DFT results

transition state in the aqueous oxidation of the Ge-Ge bond of Ge(GeH3)3-GeH3 (a cluster model of germanium) by H2O2 with HF, 3 further explicit waters, etchant at 1 mol/L, its parts already together, one-step oxidation; at this point: 2 Ge-O bonds form, Ge-Ge breaks, O-O breaks and H transfer by ωB97M-V/SMD//B3LYP-D4 (remark: probably too high, as this functional overestimates saddles with a long O-O bond) -> Ge-Ge Wiberg bond order (bond to the leaving group) 0.72, q_IAO(central Ge) -0.05 e, IAO charge on the leaving Ge 0.41 e, Wiberg bond order of the Ge–O bond being formed 0.19
transition state in the aqueous oxidation of the Ge-Ge bond of GeH2(GeH3)-GeH3 (a cluster model of germanium) by peracetic acid, 3 further explicit waters, etchant at 1 mol/L, one-step oxidation; at this point: 2 Ge-O bonds form, Ge-Ge breaks, O-O breaks and H transfer by ωB97M-V/SMD//B3LYP-D4 (remark: probably too high, as this functional overestimates saddles with a long O-O bond) -> Ge-Ge Wiberg bond order (bond to the leaving group) 0.73, q_IAO(central Ge) 0.24 e, IAO charge on the leaving Ge 0.37 e, Wiberg bond order of the Ge–O bond being formed 0.23